{"formula": "B3ON2F", "sg": "No. 4", "xc": "r²SCAN+rVV10", "shear modulus [GPa]": 27, "Young's modulus [GPa]": 69}
{"formula": "Cs4PdTe2Br2", "sg": "No. 65", "xc": "r²SCAN+rVV10", "shear modulus [GPa]": 8, "Young's modulus [GPa]": 22}
{"formula": "CoFeV6N8", "sg": "No. 156", "xc": "DFT (r2SCAN)", "shear modulus [GPa]": 217, "Young's modulus [GPa]": 524}
{"formula": "Sc2HfTiIr4", "sg": "No. 6", "xc": "DFT (r2SCAN)", "shear modulus [GPa]": 80, "Young's modulus [GPa]": 212}
{"formula": "Sr4CuFe3O12", "sg": "No. 229", "xc": "DFT (r2SCAN)", "shear modulus [GPa]": 92, "Young's modulus [GPa]": 231}
{"formula": "Pd4Bi", "sg": "No. 166", "xc": "DFT (r2SCAN)", "shear modulus [GPa]": 45, "Young's modulus [GPa]": 122}
{"formula": "Hg2GeTe4", "sg": "No. 82", "xc": "r²SCAN+rVV10", "shear modulus [GPa]": 16, "Young's modulus [GPa]": 42}
{"formula": "Cu2HgO4", "sg": "No. 88", "xc": "DFT (r2SCAN)", "shear modulus [GPa]": 43, "Young's modulus [GPa]": 118}
{"formula": "Mg4Ag11Be", "sg": "No. 221", "xc": "DFT (r2SCAN)", "shear modulus [GPa]": 20, "Young's modulus [GPa]": 57}
{"formula": "Nb6Co3NiSi2", "sg": "No. 166", "xc": "DFT (r2SCAN)", "shear modulus [GPa]": 52, "Young's modulus [GPa]": 142}
{"formula": "NaY3CuAu3Si4", "sg": "No. 194", "xc": "DFT (PBEsol)", "shear modulus [GPa]": 38, "Young's modulus [GPa]": 99}
{"formula": "Ni2Cr3O12", "sg": "No. 14", "xc": "DFT (r2SCAN)", "shear modulus [GPa]": 39, "Young's modulus [GPa]": 93}
{"formula": "CsLiNi12Sb2O18", "sg": "No. 8", "xc": "r²SCAN+U", "shear modulus [GPa]": 31, "Young's modulus [GPa]": 85}
{"formula": "anhydrite II (calcium sulphate)", "xc": "r²SCAN+rVV10", "shear modulus [GPa]": 34, "Young's modulus [GPa]": 89, "measured": "shear modulus 29.1 GPa (anhydrite), Young's modulus 79 GPa (anhydrite)"}
{"formula": "Au2Al3Ge", "sg": "No. 224", "xc": "DFT (r2SCAN)", "shear modulus [GPa]": 37, "Young's modulus [GPa]": 99}
{"formula": "NaNi28Zn22Ga5", "sg": "No. 12", "xc": "DFT (r2SCAN)", "shear modulus [GPa]": 69, "Young's modulus [GPa]": 181}
{"formula": "ZrTaC2", "sg": "No. 166", "xc": "DFT (LDA)", "shear modulus [GPa]": 216, "Young's modulus [GPa]": 522}
{"formula": "Ni15VSi8O32", "sg": "Cm", "xc": "r²SCAN+U", "shear modulus [GPa]": 80, "Young's modulus [GPa]": 206}
{"formula": "Li6LaSb3", "sg": "R-3m", "xc": "DFT (r2SCAN)", "shear modulus [GPa]": 31, "Young's modulus [GPa]": 73}
{"formula": "Y2C (diyttrium carbide)", "sg": "No. 164", "xc": "DFT (r2SCAN)", "shear modulus [GPa]": 25, "Young's modulus [GPa]": 66}
{"formula": "Ba2Sr6AlV3O16", "sg": "No. 2", "xc": "r²SCAN+U", "shear modulus [GPa]": 69, "Young's modulus [GPa]": 174}
{"formula": "Li5Nb8O16", "sg": "No. 164", "xc": "DFT (r2SCAN)", "shear modulus [GPa]": 65, "Young's modulus [GPa]": 163}
{"formula": "TlGa3Mo3O11", "sg": "No. 186", "xc": "DFT (r2SCAN)", "shear modulus [GPa]": 88, "Young's modulus [GPa]": 228}
{"formula": "GdHf16V(CN2)9N18", "sg": "No. 143", "xc": "DFT (r2SCAN)", "shear modulus [GPa]": 32, "Young's modulus [GPa]": 91}